Simulation summary

W(110)/a-SiO2/W(110) stack with 1.8 extra O atoms per nm², O atom (bonded to 2 Si at 1.61 to 1.67 Å with an angle of 126°; 2.4 Å from the defect's centre; 3.4 Å into the amorphous SiO2 from the electrode's outer plane) at an O vacancy (1.7 Å into the amorphous SiO2 from the electrode's outer plane) in a stack by r2SCAN ΔSCF (remark: atoms' shifts narrowly missed their lab check; one small model of the interface; the stack has a lower, rebuilt form) => core-level O 1s binding-energy shift (relative to the same atom without the defect) -0.80 eV
bare monoclinic HfO2(001), O atom (bonded to N, and to 2 Hf of the surface) of intact adsorbed N2O, coverage 0.95 per nm² by r2SCAN ΔSCF on r2SCAN+rVV10 geometries (remark: not checked against measurements; the surface is metastable, as it has a lower form) => core-level O 1s binding-energy shift (relative to O bonded to N in gaseous N2O) -3.72 eV, initial-state part of the O 1s shift (relative to O bonded to N in gaseous N2O) -0.71 eV, final-state (screening) part of the O 1s shift (relative to O bonded to N in gaseous N2O) -3.01 eV
clean Cu(111) surface, O atom (in NO2; bonded to N, and to Cu of the surface; one of 2 alike) of reacted HNO3 (split into NO2 (on Cu) and OH (on Cu)), coverage 1.14 × 10¹⁴ cm⁻² by RPBE ΔSCF on r2SCAN+rVV10 geometries (remark: not checked against measurements; other products may be lower) => core-level O 1s binding-energy shift (relative to O bonded to N in gaseous HNO3, after adding the adsorbate-free surface's work function) -4.23 eV
In-Zn-O in the amorphous phase (In:Zn at. ratio 1:2), O atom (neighbours Zn at 1.89 Å (which has 4 O), Zn at 1.93 Å (3 O), Zn at 2.00 Å (4 O), Zn at 2.24 Å (4 O); 2.97 Å from the defect) at an O vacancy holding one H (charge +1; as H on metal; the missing O was bonded to 4 Zn; nearest metals Zn at 1.9 Å, Zn at 1.9 Å, Zn at 2.4 Å, Zn at 3.1 Å and Zn at 3.2 Å) by r2SCAN ΔSCF (remark: not checked against measurements; a learned potential made the glass; without the cell's charged background, about 0.2 eV higher per unit of positive charge) => core-level O 1s binding-energy shift (relative to its element's mean in the defect-free film) 0.04 eV
amorphous In2O3, O atom (neighbours In at 2.11 Å (which has 5 O), In at 2.18 Å (5 O), In at 2.27 Å (6 O), In at 2.27 Å (6 O); 2.71 Å from the defect) at an O vacancy (charge 0; the missing O was bonded to 4 In; nearest metals In at 2.0 Å, In at 2.1 Å, In at 2.3 Å, In at 2.8 Å and In at 3.4 Å) by r2SCAN ΔSCF (remark: not checked against measurements; a learned potential made the glass; the structure isn't a minimum in HSE06; it may ionize in a larger cell) => core-level O 1s binding-energy shift (relative to its element's mean in the defect-free film) 0.30 eV
a-InGaZnO (In:Ga:Zn = 2:1:2), O atom (of a hydroxyl; neighbours Ga at 1.98 Å (which has 4 O), In at 2.24 Å (5 O), In at 2.31 Å (6 O); H at 1.031 Å; 1.03 Å from the defect) at interstitial H (charge +1; as a hydroxyl; nearest metals In at 2.6 Å, In at 2.7 Å, Ga at 2.7 Å, In at 2.8 Å and In at 3.0 Å) by r2SCAN ΔSCF (remark: a learned potential made the glass; without the cell's charged background, about 0.2 eV higher per unit of positive charge) => core-level O 1s binding-energy shift (relative to its element's mean in the defect-free film) 1.25 eV
a-InGaZnO (In:Ga:Zn = 3:1:1), O atom (neighbours Ga at 1.86 Å (which has 4 O), In at 2.06 Å (4 O), In at 2.18 Å (6 O)), quenched structure 5, no defects by HSE06 ΔSCF on r2SCAN geometries (remark: not checked against measurements; a learned potential made the glass) => core-level O 1s binding-energy shift (relative to its element's mean in the defect-free film) 0.09 eV
amorphous In-Ga oxide (In:Ga = 3:1), O atom (neighbours In at 2.11 Å (which has 5 O), In at 2.23 Å (5 O), In at 2.25 Å (6 O), In at 2.30 Å (6 O); 3.38 Å from the defect) at an O vacancy holding one H (charge +1; as H on metal; the missing O was bonded to 4 In; nearest metals In at 2.2 Å, In at 2.3 Å, In at 2.3 Å, In at 2.4 Å and In at 3.6 Å) by r2SCAN ΔSCF (remark: not checked against measurements; a learned potential made the glass; without the cell's charged background, about 0.2 eV higher per unit of positive charge) => core-level O 1s binding-energy shift (relative to its element's mean in the defect-free film) 0.19 eV